Simulation summary

formula & symmetry & system & theory & remark & result \\
\hline
amine-functionalized monoclinic HfO$_2$(001) bearing 3.8 bridging NH$_2$ and 3.8 bridging OH groups per square nanometer & - & F atom (bonded to Si; one of 2 alike) of intact adsorbed SiF4, adsorbate coverage of 0.95 per nm² & r2SCAN on r2SCAN+rVV10 geometries & the surface is metastable, as it has a lower form & net Bader charge of the fluorine atom in the ground state -0.85 e; final-state partial charge on F from Bader analysis, including the charge of the core hole -0.02 e; increase in the adsorbate's Bader electron population with the core hole (an overestimate of the charge transfer) 0.12; range of initial-state F 1s core-level shifts among like atoms (max − min) 0.21 eV \\
amorphous Ga-Zn oxide (Ga:Zn = 1:2) & - & O atom (neighbours Ga at 1.97 Å (which has 5 O), Zn at 1.97 Å (4 O), Zn at 1.99 Å (4 O), Zn at 2.08 Å (5 O)), defect-free, quenched sample 3, 1 eV broadening, energy scale calibrated to ZnO's measured peak & r2SCAN with a full core hole & not checked against measurements; a learned potential made the glass & maximum cross-section σ$_{max}$ of the 1st of 2 O K-edge absorption peaks 1.35 Mb; cross section at the 2nd of 2 maxima in the O K-edge NEXAFS 0.43 Mb \\
[Pt(OH)$_4$(H$_2$O)$_2$](aq) + C$_3$H$_4$O$_4$ ⇌ [Pt(C$_3$H$_2$O$_4$)(OH)$_2$(H$_2$O)$_2$](aq) + 2 H$_2$O & - & ligand, in any protonation state: malonate & ωB97M-V/C-PCM//B3LYP-D4 with no outer waters & not checked against measurements, and ωB97M-V/SMD's mean absolute error on binding constants is 9.3 log units & log K value for the reaction at 25 °C 9.0 \\
subsurface F_i in Rh(110) & - & F areal density 1.6 nm⁻², energetically preferred site between 2.15 and 4.3 Å deep & BEEF-vdW on rescaled rev-vdW-DF2 geometries & the same calculation in rev-vdW-DF2 missed its lab check on pure metals & absorption energy E$_{abs}$ of F referenced to HF(g) − 1/2 H$_2$(g) (negative when exothermic) 5.07 eV; energy relative to the adsorbed state F* 5.26 eV \\
transition state of the gas-phase ligand exchange PtH(CH3)(cod) + BH3 → PtH2(cod) + BH2CH3 & - & singlet path; cod: 1,5-cyclooctadiene & ωB97X-D3(BJ) & - & B-C distance (forming bond) 2.31 Å; Mayer bond order (MBO) of the B–C bond being formed 0.28 \\
a-SiBCN containing 8 at.% H (Si$_{28}$B$_{24}$N$_{54}$C$_8$H$_{10}$ cell) & - & reaction B-C + HBr → B-Br + H-C of one molecule with one B-C bond, for a single B–C bond of 1.57 Å chosen as representative, the attacked B having 2 N and 1 C nearest neighbours and the leaving C having 2 B and 2 Si, at 108°, 113° and 114° to the bond & r2SCAN+rVV10 & this method missed its lab check on reaction energies; the glass is a bond-switching model; this glass's gap and easiest reactions may be those of defects & energy change on reaction, starting from the free gas and the gas-free glass (negative when favoured) 1.67 eV \\
a-Ga-Zn-O (cation ratio Ga:Zn = 1:1) & - & O atom (neighbours Ga at 1.85 Å (which has 4 O), Ga at 1.89 Å (4 O), Ga at 1.98 Å (3 O); 3.07 Å from the defect) at an O vacancy (charge 0; the missing O was bonded to 1 Ga and 3 Zn; nearest metals Zn at 1.6 Å, Ga at 1.6 Å, Zn at 1.8 Å, Ga at 3.0 Å and Zn at 3.0 Å) & LAK ΔSCF on r2SCAN geometries & not checked against measurements; a learned potential made the glass & core-electron binding energy shift ΔCEBE of O 1s from the O mean in the defect-free film 0.37 eV \\
the reaction NiCp(NO)* → Ni(Cp)* + NO* on Ni/Si-terminated NiSi(111) precovered with 5.2 Cl per nm² & - & 1.16 nm² cell & harmonic transition-state theory on RPBE//rev-vdW-DF2 & the layer rearranges into a higher form than its reference, and a lower one may exist; the search may have missed a lower arrangement of the layer; may be too fast, as any rise to the separated fragments isn't counted; the reactant is unbound in this method, so this means little & decadic logarithm of the forward rate coefficient in s⁻¹ at 200 °C 6.6; decadic logarithm of the forward rate coefficient in s⁻¹ at 300 °C 7.7; decadic logarithm of the forward rate coefficient in s⁻¹ at 400 °C 8.4 \\
the aqueous conversion of [Cu(CN)2(H2O)]⁻ (T-shaped, singlet, ligand bound by 2 C) to [Cu(CN)2]⁻ (linear, singlet, ligand bound by 2 C) & - & balanced by liquid water; ligand, in any protonation state: cyanide & PBE0-D3(BJ)/SMD//B3LYP-D4 with no outer waters & not checked against measurements & standard ΔG at 25 °C -7.0 kJ mol⁻¹ \\
a-In-Ga-O (cation ratio In:Ga = 1:5) & - & O atom (bonded to 1 In and 2 Ga; 3.54 Å from the defect) at an O vacancy holding one H (charge -1; as H on metal; the missing O was bonded to 1 In and 2 Ga; nearest metals Ga at 1.4 Å, Ga at 1.6 Å, In at 2.4 Å, Ga at 2.9 Å and Ga at 3.4 Å) & LAK on r2SCAN geometries & such values missed their lab check; a learned potential made the glass; metals trap two of the electrons, and in HSE06 such forms are almost never as stable as charge +1; the sign means little, as η is near 1 & ¹⁷O quadrupolar coupling constant C_Q 4.73 MHz \\
a shorted capacitor of tetragonal (P4mm) BaTiO3 (001) between Pt(001) electrodes & - & 17 cation planes thick, ending in BaO, fcc Pt strained to fit the film, abrupt single-domain model, with La in place of all the outermost cations at its top interface, polarized away from the top interface, reached by spontaneous reversal from the opposite polarity, planes counted from the interface that the polarization points away from & r2SCAN+rVV10 & not checked against measurements & mean Bader charge per cation in cation plane 1 2.06 e; mean Bader charge per cation in cation plane 2 2.29 e; mean Bader charge per cation in cation plane 3 1.56 e; mean Bader charge per cation in cation plane 4 2.29 e; mean Bader charge per cation in cation plane 5 1.56 e; mean Bader charge per cation in cation plane 6 2.28 e \\
Q³ α-cristobalite SiO$_2$(101) surface (4.9 SiOH nm⁻²) & - & band of the bend of OH bonded to Hf (one mode per cell) at the reacting site before the step Hf-O-H* + SiMe3(NMe2) → Hf-O-SiMe3* + HNMe2 (earlier: HfCl4 binds at O-H and loses Cl as HCl, then H2O replaces the grafted group's Cl with OH, releasing HCl (three times)), cell covering 1.6 square nanometres & GGA-PBEsol & not checked against measurements; less sure, as it couples to atoms that were held; rough, from few k-points & infrared band strength per cell, summed over the two in-plane axes 130 km/mol \\
Ru(0001) with 1 ML of H in fcc sites & - & Si atom (in a molecule with no bond to the surface; bonded to N and 3 C) of intact adsorbed trimethyl(pyrrolidino)silane, adsorbate coverage of 0.99 per nm² & r2SCAN ΔSCF on r2SCAN+rVV10 geometries & not checked against measurements & initial-state part of the Si 2p3/2 shift (relative to Si bonded to N and 3 C in gaseous SiMe3(NC4H8), after adding the adsorbate-free surface's work function) 0.68 eV \\
splitting of surface-bound Si$_3$H$_8$ into adsorbed SiH$_3$SiHSiH$_3$ and one hydrogen adatom on the silicon-terminated (10$\bar{1}$2) face of TaSi$_2$ precovered with 6.5 iodine atoms per square nanometer & - & 1.53 nm² of surface per periodic cell & RPBE//rev-vdW-DF2 & not checked against measurements; the surface itself rearranges; an adsorbed state may be short-lived; it may split as it lands; the layer rearranges into a higher form than its reference, and a lower one may exist; an adsorbate has partly split; the search may have missed a lower arrangement of the layer & surface reaction energy ΔE, each adsorbate in its own cell 2.05 eV \\
elementary step cyclo[C(CH$_3$)CH(O)CHCHCH]* + O* -> cyclo[C(CH$_3$)CH(O)CHCCH]* + OH* on the Ir(100) surface & - & - & optB88-vdW//rev-vdW-DF2 & not checked against measurements & surface reaction energy ΔE, each adsorbate in its own cell 0.33 eV \\
reaction Mo(C6H6)(CO)3* → Mo(cyclo[CCHCHCHCHCH])(CO)3* + H* on Mo(110) & - & - & harmonic transition-state theory on rev-vdW-DF2 & this method missed its lab check on barriers; an adsorbate's ring lies on the surface, and has nearly left its metal; it probably has a faster way to split & log10 of the reverse reaction rate per site in s⁻¹ at unit coverages and 300 °C 1.7 \\
zinc-blende GaSb & F-43m & interstitial Pd & HSE06 hybrid DFT & a lower state may be missing; a further charge may be stable; this method missed its lab check & only thermodynamically stable charge state 0.00 e \\
IrAl & Pm$\bar{3}$m, cubic & vacancy-mediated copper diffusion, substituting for Al, as a complex with a vacant Al site & r2SCAN meta-GGA & not checked against measurements; the ideal crystal is unstable in this method; an upper bound; activation energies built on it missed their lab check & migration barrier in all three dimensions 2.48 eV; highest saddle-point energy for solute jumps, relative to the most stable solute–vacancy pair 2.28 eV \\
the aqueous oxidation of the Si-H bond of Si(SiH3)F2-H (a cluster model of silicon) by H2O2 with HCl & - & 3 further explicit waters, etchant at 1 mol/L, its parts already together, multistep oxidation & ωB97M-V/C-PCM//B3LYP-D4 & this method missed its lab check & G(reactant complex) − G(separated reactants) at 25 °C 25.0 kJ mol⁻¹; Gibbs free energy change for forming the intermediate adduct from the separated reactants at 25 °C 71.1 kJ mol⁻¹; Gibbs energy of the second transition state relative to the separated reactants (Si-O forms, H-O forms, Si-H breaks, O-O breaks and H transfer, 25 °C) 109.7 kJ/mol; G$_{rel}$ of the product complex (25 °C, reference: infinitely separated reactants) -451.5 kJ mol⁻¹ \\
diamond cubic Si & Fd-3m & Au on Si's site next to interstitial F, in its lowest form at each charge & r2SCAN meta-GGA & the spin is unsure & (+1/0) CTL above the VBM 0.20 eV; rate of change with pressure of E$_T$ − E$_V$ for the (+1/0) level 6 meV/GPa; pressure coefficient of the energy separation from the (+1/0) level up to the CBM -23 meV/GPa \\
reaction Pt(MeCp)(CH3)3(g) + 9 N2H4(g) → Pt(s) + 9 HCN(g) + 8 H2(g) + 9 NH3(g) & - & - & RPBE//rev-vdW-DF2 & this method missed its lab check, putting depositions too far uphill & reaction energy without zero-point or thermal corrections -0.05 eV; Gibbs free energy of reaction at 200 °C and 1 bar partial pressure of each gas -13.38 eV; Gibbs free energy of reaction at 300 °C and 1 bar partial pressure of each gas -15.61 eV; Gibbs free energy of reaction at 400 °C and 1 bar partial pressure of each gas -17.87 eV \\
monoclinic ZrO2 & P21/c & Ga on Zr's site next to N on O's site, charge -1, spin 1/2, on the O site with 3 Zr at a mean 2.09 Å, about C1 symmetry, nucleus: O with 3 Zr at 2.05 to 2.17 Å, 2.8 Å from the atom with the most spin & HSE06 hybrid DFT & this charge is never the stable one & p-orbital spin population in the atom's PAW sphere 0.027 electrons \\
reaction RuCp2* → Ru(cyclo[CCHCHCHCH])(Cp)* + H* on Al-terminated RuAl(100) precovered with 22.3 Ru per nm² & - & 1.61 nm² of surface per periodic cell & r2SCAN+rVV10//rev-vdW-DF2 & the same calculation in rev-vdW-DF2 missed its lab check on clean surfaces' barriers; may include the slab's own magnetism; an adsorbate's ring lies on the surface, and has nearly left its metal; it may split as it lands; the program warned about an electronic state; the search may have missed a lower arrangement of the layer & forward barrier E$_a$,fwd, referenced to the adsorbed reactant 1.04 eV \\
solute Ti at the coherent Ir(111)/Ru(0001) heterointerface & - & one solute per 0.77 nm² of interface, lattice-matched at 1:1 surface cells with a 0° twist, mismatch strain of 0.5% and 0.5% taken up by Ru & r2SCAN meta-GGA & this method missed its lab check; an idealized interface, with no sites tried inside the Ru; the conductor would break within itself first & ΔW$_{sep}$ per solute atom (Rice-Wang), solute on the Ir fracture surface, negative for embrittlement -0.63 eV; change in work of separation per unit area (solute on the Ir fracture surface) -0.13 J m⁻² \\